DFT results

gas-phase reaction WF6 + Si(OH)3(Si(OH)3) → W(Si(OH)3)F5 + SiF(OH)3, second reactant: a molecular model of an oxygen vacancy, which is an Si-Si bond; surface modeled: silica by ωB97X-D3(BJ) → W-Si distance (new bond in the first product) 2.56 Å, W-Si Mayer bond order (new bond in the first product) 0.85, Hirshfeld charge on the W in the first product 0.80 e, Si-F distance (new bond in the second product) 1.59 Å, Si-F Mayer bond order (new bond in the second product) 1.14, Hirshfeld charge on the Si in the second product 0.59 e